DFT results

crystal  case  functional  remark  estimated kinetic energy of outward center-of-mass motion of escaped HfF$_{5}$ for a recoil of 20 eV [eV]
reconstructed clean monoclinic HfO$_{2}$(001) in which each replaced O then gave way to 2 F, at 8.5 per nm²  recoil ejection of HfF5 from the surface, kick away from the surface along its normal, on HfF$_{5}$ as a whole incl. bridging ligands, 1 Hf-O, 1 Hf-F and 5 F-Hf anchoring bonds, Hf 1.57 Å below the topmost atom, 1.06 nm² cell, 0 K  r2SCAN molecular dynamics  not checked against measurements  3.72